Computed values

A neutral Br antisite on the Si site in Sr4SiIBr3 (P-43m) (36-atom cell) was studied in LDA, where its mean outward shift of the defect site's first shell of neighbours equals 0.138 Å and its largest shift of a host atom equals 0.536 Å.
A neutral Nb vacancy (4-fold site) in Nb5Ge3 (Fmmm) (32-atom cell) was studied in LDA, where its mean outward shift of the defect site's first shell of neighbours equals -0.219 Å and its largest shift of a host atom equals 0.220 Å.
A neutral Se monovacancy (site 1 of 2) in Hf2SSe2Te (P3m1) (24-atom cell) was studied in r2SCAN+D3(BJ), where its mean outward shift of the defect site's first shell of neighbours equals -0.006 Å and its largest shift of a host atom equals 0.031 Å.
Within r²SCAN, a neutral Sb monovacancy (next to 1 Al and 3 In) in In2AlSb3 (P3m1) (24-atom cell) is found to have a mean outward shift of the defect site's first shell of neighbours of -0.235 Å and a largest shift of a host atom of 0.828 Å.
A neutral Se monovacancy in Ga2TeSe (R3m) (28-atom cell) was studied in PBE+D3(BJ), where its mean outward shift of the defect site's first shell of neighbours equals -0.278 Å and its largest shift of a host atom equals 0.311 Å.
A neutral O monovacancy in MgSn3O4 (I4mm) (32-atom cell) was studied in r2SCAN+D3(BJ), where its mean outward shift of the defect site's first shell of neighbours equals -0.024 Å and its largest shift of a host atom equals 0.142 Å.
Within r2SCAN+rVV10, a neutral Fe monovacancy in tetragonal FeTe (P4/nmm) (32-atom cell) is found to have a mean outward shift of the defect site's first shell of neighbours of -0.036 Å and a largest shift of a host atom of 0.155 Å.
A neutral Se monovacancy in Ga4TeSeS2 (R3m) (32-atom cell) was studied in PBE+D3(BJ), where its mean outward shift of the defect site's first shell of neighbours equals -0.188 Å and its largest shift of a host atom equals 0.194 Å.